Calculations on a selenium-on-fluorine substitution (Se<sub>F</sub>) in RbH<sub>2</sub>OF (space group Pnma, #62) (sublattice concentration 1/8) with DFT-r2SCAN yield a computed width of the largest electronic gap close to E<sub>F</sub> of 3.366 eV and a computed E<sub>LUMO</sub> − E<sub>HOMO</sub> of 0.869 eV.

Calculations on an indium-on-tin substitution (In<sub>Sn</sub>) in Mg<sub>2</sub>SnGeN<sub>4</sub> (space group Pmn2<sub>1</sub>, #31) (sublattice concentration 1/4) with r2SCAN+rVV10 yield a computed width of the largest electronic gap close to E<sub>F</sub> of 1.830 eV and a computed E<sub>LUMO</sub> − E<sub>HOMO</sub> of 0.000 eV.

Calculations on neutral aluminum on the gallium site (Al<sub>Ga</sub>) (next to 3 P and 1 Sb) in Ga<sub>4</sub>Al<sub>2</sub>P<sub>3</sub>Sb<sub>3</sub> (space group Pm, #6) (24-atom supercell) with PBE0 yield a computed width of the largest electronic gap close to E<sub>F</sub> of 1.267 eV and a computed E<sub>LUMO</sub> − E<sub>HOMO</sub> of 1.267 eV.

Calculations on a neutral bromine monovacancy (V<sub>Br</sub>) (next to 1 Cu) in CuZrBr<sub>6</sub> (space group C2, #5) (32-atom supercell) with HSE06+D3(BJ) yield a computed width of the largest electronic gap close to E<sub>F</sub> of 1.580 eV, a total magnetic moment per cell of 3 Bohr magnetons and a maximum site-projected spin moment of 0.544 Bohr magnetons.

Experimentally, Pb3O4 (P42/mbc) has a band gap of 2.1 eV (n-type). With r2SCAN+rVV10, we obtain for In substituting for Pb (6-fold site) in Pb3O4 (space group P42/mbc) (1 in 12) a computed width of the largest electronic gap close to E<sub>F</sub> of 1.591 eV and a computed E<sub>LUMO</sub> − E<sub>HOMO</sub> of 0.000 eV.

With HSE06+D3(BJ), we obtain for a magnesium-on-silicon substitution (Mg<sub>Si</sub>) in orthorhombic silicon disulfide (space group Ibam, #72) (sublattice concentration 1/12) a computed width of the largest electronic gap close to E<sub>F</sub> of 3.129 eV, a computed E<sub>LUMO</sub> − E<sub>HOMO</sub> of 0.430 eV, a total magnetic moment per cell of 2 Bohr magnetons and a maximum site-projected spin moment of 0.246 Bohr magnetons.

As measured, undoped GeO2 (hexagonal, quartz type, P3121) has a band gap of 6.6 eV. With DFT-HSE06, we obtain for a sodium-on-germanium substitution (Na<sub>Ge</sub>) in quartz-type germanium dioxide (sublattice concentration 1/9) a computed width of the largest electronic gap close to E<sub>F</sub> of 2.818 eV, a computed E<sub>LUMO</sub> − E<sub>HOMO</sub> of 2.818 eV, a total magnetic moment per cell of 1 Bohr magnetons and a maximum site-projected spin moment of 0.784 Bohr magnetons.

With DFT-HSE06, we obtain for As substituting for C in CsAgC2 (space group P42/mmc) (1 in 16) a computed width of the largest electronic gap close to E<sub>F</sub> of 1.954 eV, a computed E<sub>LUMO</sub> − E<sub>HOMO</sub> of 0.857 eV, a total magnetic moment per cell of 1 Bohr magnetons and a maximum site-projected spin moment of 0.326 Bohr magnetons.

Calculations on a neutral oxygen monovacancy (V<sub>O</sub>) in SrNiTeO<sub>6</sub> (space group P312, #149) (27-atom supercell) with DD-r2SCANH yield a computed width of the largest electronic gap close to E<sub>F</sub> of 3.193 eV, a computed E<sub>LUMO</sub> − E<sub>HOMO</sub> of 3.193 eV, a total magnetic moment per cell of 2 Bohr magnetons and a maximum site-projected spin moment of 0.968 Bohr magnetons.

With r2SCAN0, we obtain for a manganese-on-cadmium substitution (Mn<sub>Cd</sub>) (next to 2 S, 1 Se and 1 Te) in Cd<sub>6</sub>S<sub>4</sub>SeTe (space group P1, #1) (sublattice concentration 1/12) a computed width of the largest electronic gap close to E<sub>F</sub> of 2.079 eV, a computed E<sub>LUMO</sub> − E<sub>HOMO</sub> of 2.079 eV, a total magnetic moment per cell of 5 Bohr magnetons and a maximum site-projected spin moment of 4.525 Bohr magnetons.

With DFT-HSE06, we obtain for an oxygen-on-fluorine substitution (O<sub>F</sub>) in NaInTiF<sub>6</sub> (space group P312, #149) (sublattice concentration 1/18) a computed width of the largest electronic gap close to E<sub>F</sub> of 1.858 eV, a computed E<sub>LUMO</sub> − E<sub>HOMO</sub> of 1.858 eV, a total magnetic moment per cell of 1 Bohr magnetons and a maximum site-projected spin moment of 0.170 Bohr magnetons.

Calculations on the neutral lutetium self-interstitial (Lu<sub>i</sub>) in YLuS<sub>3</sub> (space group Cmcm, #63) (30-atom supercell) with DFT-HSE06 yield a computed width of the largest electronic gap close to E<sub>F</sub> of 1.331 eV and a computed E<sub>LUMO</sub> − E<sub>HOMO</sub> of 0.000 eV.

With DFT-HSE06, we obtain for Pt substituting for Li in Li4Ca2MgSi2N6 (space group C2/m) (1 in 12) a computed width of the largest electronic gap close to E<sub>F</sub> of 2.215 eV, a computed E<sub>LUMO</sub> − E<sub>HOMO</sub> of 1.624 eV, a total magnetic moment per cell of 1 Bohr magnetons and a maximum site-projected spin moment of 0.357 Bohr magnetons.

With DFT-r2SCAN, we obtain for a neutral interstitial copper atom (Cu<sub>i</sub>) in Zn<sub>3</sub>Se<sub>2</sub>Te (space group P3m1, #156) (24-atom supercell) a computed width of the largest electronic gap close to E<sub>F</sub> of 0.941 eV and a computed E<sub>LUMO</sub> − E<sub>HOMO</sub> of 0.000 eV.

In experiments on Cd0.8Zn0.2Te (alloy, F-43m), the optical gap is 1.57 eV (300 K, transmission cut-on energy, optical transmission). With DFT-PBEsol, we obtain for ordered Cd<sub>0.8</sub>Zn<sub>0.2</sub>Te (space group I-4m2, #119) a computed width of the largest electronic gap close to E<sub>F</sub> of 0.703 eV and a computed E<sub>LUMO</sub> − E<sub>HOMO</sub> of 0.703 eV.

Calculations on a germanium-on-arsenic substitution (Ge<sub>As</sub>) (site 2 of 2) in Ti<sub>3</sub>Ni<sub>4</sub>As<sub>4</sub> (space group I-42m, #121) (sublattice concentration 1/12) with DFT-HSE06 yield a computed width of the largest electronic gap close to E<sub>F</sub> of 0.911 eV and a computed E<sub>LUMO</sub> − E<sub>HOMO</sub> of 0.000 eV.

With HSE06+SOC, we obtain for a phosphorus-on-sulfur substitution (P<sub>S</sub>) (5-fold site) in CsLiMgS<sub>2</sub> (space group C2/m, #12) (sublattice concentration 1/12) a computed width of the largest electronic gap close to E<sub>F</sub> of 1.754 eV, a computed E<sub>LUMO</sub> − E<sub>HOMO</sub> of 1.707 eV, a total magnetic moment per cell of 1 Bohr magnetons, a maximum site-projected spin moment of 0.339 Bohr magnetons and a largest orbital moment magnitude on any atom of 0.005 Bohr magnetons.

With TPSS, we obtain for Se substituting for As in In4P3As (space group Pmm2) (1 in 4) a computed width of the largest electronic gap close to E<sub>F</sub> of 0.393 eV and a computed E<sub>LUMO</sub> − E<sub>HOMO</sub> of 0.000 eV.

With DFT-HSE06, we obtain for neutral phosphorus on the gallium site (P<sub>Ga</sub>) in GaPO<sub>2</sub>S<sub>2</sub> (space group P1, #1) (36-atom supercell) a computed width of the largest electronic gap close to E<sub>F</sub> of 4.173 eV and a computed E<sub>LUMO</sub> − E<sub>HOMO</sub> of 4.173 eV.

With DFT-HSE06, we obtain for Zn substituting for Cd (site 1 of 2) in MgCd3Te4 (space group I-42m) (1 in 12) a computed width of the largest electronic gap close to E<sub>F</sub> of 1.979 eV and a computed E<sub>LUMO</sub> − E<sub>HOMO</sub> of 1.979 eV.

With HSE06+D3(BJ), we obtain for As substituting for Se (next to 3 Hf) in Hf2ZrS4Se2 (space group P3m1) (1 in 8) (remark: doubtful: the k-mesh, or the interpolation on it, may be too coarse) a computed width of the largest electronic gap close to E<sub>F</sub> of 0.310 eV.

Calculations on Sn substituting for Si (6-fold site) in HfGe2Si3N8 (space group C2/m) (1 in 6) with DFT-HSE06 yield a computed width of the largest electronic gap close to E<sub>F</sub> of 2.414 eV and a computed E<sub>LUMO</sub> − E<sub>HOMO</sub> of 2.414 eV.

With PBEsol+D3, we obtain for the Pb_Ag defect (site 2 of 2) in tetragonal BeAg2GeO4 (space group I-4, No. 82) (1 out of 8) a computed width of the largest electronic gap close to E<sub>F</sub> of 1.061 eV and a computed E<sub>LUMO</sub> − E<sub>HOMO</sub> of 0.000 eV.

Calculations on Rb<sub>2</sub>ThAg<sub>2</sub>Se<sub>4</sub> (space group C2/m, #12) with DFT-HSE06 yield a computed width of the largest electronic gap close to E<sub>F</sub> of 1.969 eV and a computed E<sub>LUMO</sub> − E<sub>HOMO</sub> of 1.969 eV.